| compound | case | functional | remark | result |
|---|---|---|---|---|
| polar o-phase of HfO2 (Pca2₁) | in-plane cell vectors of the polar phase's (001) plane scaled by -1% biaxial strain, own orientation of lowest energy | HSE06 on r²SCAN+rVV10 geometries | not checked against measurements | computed VBM–CBM gap 6.2 eV |
| CC(O)CHC(C)O* → CC(O)CHCO* + C* on Mo(111) | - | optB88-vdW//rev-vdW-DF2 | the same calculation in rev-vdW-DF2 missed its lab check | activation energy (Ea) relative to the adsorbed reactant state 1.03 eV |